Task: estimate the DFT (r2SCAN) result for GaSb (F-43m) (in biaxial tension in (110), equal strains in the plane, free along its normal).
Answer: elastic strain energy per atom under a biaxial strain of 12% 235.8 meV atom⁻¹, elastic strain energy per atom under a biaxial strain of 14% 303.8 meV atom⁻¹, elastic strain energy per atom under a biaxial strain of 16% 375.2 meV atom⁻¹ and elastic strain energy per atom under a biaxial strain of 18% 447.9 meV atom⁻¹